intermetallic VAu [P2_1/m] by DFT (LDA) (remark: doubtful) => DOS near E_F (about ±0.2 eV) 0.813 states/eV per atom, average v_F 3.085 10⁵ m/s
intermetallic Y2Sn3 [Cmcm] by DFT (r2SCAN) => average volume per atom 28.4 Å³/atom
intermetallic LaCe2In2 [Imm2], uniaxial strain ∥ [100]: -0.8% by DFT (PBEsol) => average volume per atom 28.6 Å³/atom
Hf2TaPtS8 [P3m1] by r2SCAN+rVV10 => average volume per atom 20.8 Å³/atom